Computed values

Li8O6Si (P6_3cm, hexagonal), +4.5% [11-20]/[1-100] shear strain
functional: revTPSS
computed bandgap: 4.61 eV

Sn4SeS7, sheet
functional: rVV10
remark: doubtful
ionization potential (IP): 6.67 eV

zinc-blende AlP, (110) plane strained biaxially by +0.8%
functional: DFT-PBE
softest optical mode frequency at q = 0 (negative if unstable): 418.4 1/cm
relative permittivity ε_r (electronic contribution, averaged over directions): 8.172
long-wavelength refractive index n_∞ averaged over polarisation directions: 2.859
experiment: unstrained AlP (sphalerite, F-43m): electronic permittivity = 7.5 (derived from refractive index measurements); unstrained AlP (zincblende, F-43m): refractive index = 3 (298 K)

RuCo3Si8 (ruthenium cobalt silicide) (Cmmm, orthorhombic)
functional: PET-OMat-S (machine-learned potential)
softest optical mode frequency at q = 0 (negative if unstable): 80.06 1/cm

Zr2NbO6 (zirconium niobium oxide) (P-3m1, trigonal)
functional: SevenNet-0 (machine-learned potential)
C44: 112.3 GPa

BiSbSeTe2 (Cm, monoclinic), (001) plane strained biaxially by +2%
functional: PBE+D3(BJ)
energy relative to the unstrained structure: 4.041 meV/atom
direction-averaged in-plane stress σ_ip (positive for tension): 1.020 GPa

MgZnCl4 (magnesium zinc chloride) (P-4m2, tetragonal)
functional: rev-vdW-DF2
C33: 17.44 GPa
C44: 9.84 GPa
VRH Poisson's ratio: 0.290

GeO8Sn3 (Pmmm, orthorhombic)
functional: rigid-ion Morse (force field)
average volume per atom: 11.3 Å^3/atom